Calculated properties

crystal, symmetry, system, method, remark, ΔE_f [eV]
BeCdZnTe3, P3m1, "neutral Te-on-Cd antisite, 24-atom cell, from the pure elements", DFT-PBEsol, -, 2.2
hexagonal Ni₆InSn, No. 187, "neutral In-on-Ni antisite (site 1 of 2), pure-element reservoirs, 24-atom supercell", DFT-r2SCAN, -, 0.8
orthorhombic ordered Ga₀.₃₇₅Al₀.₆₂₅P, No. 38, "neutral interstitial H, pure-element reservoirs, 32-atom supercell", MACE-MPA-0 (machine-learned potential), -, 1.2
monoclinic Ca₃Pd₂Ag₇, No. 12, "neutral Pd vacancy, pure-element reservoirs, 36-atom supercell", DFT-PBEsol, -, 1.1
monoclinic Zn₆S₃SeTe₂, No. 8, "neutral S vacancy (site 1 of 3), pure-element reservoirs, 24-atom supercell", DFT-HSE06, doubtful: it includes the strain energy of another functional's geometry, 3.7
cubic LaCu₄In, No. 216, "neutral La vacancy, pure-element reservoirs, 24-atom supercell", mBEEF, doubtful: it includes the strain energy of another functional's geometry, 2.3
cubic V₆MoAl, No. 200, "neutral Al vacancy, pure-element reservoirs, 32-atom supercell", r²SCAN+SOC, -, 4.4
monoclinic Lu₂ZnO₄, No. 12, "neutral O vacancy (site 3 of 4), pure-element reservoirs, 28-atom supercell", r²SCAN+D3(BJ), -, 4.9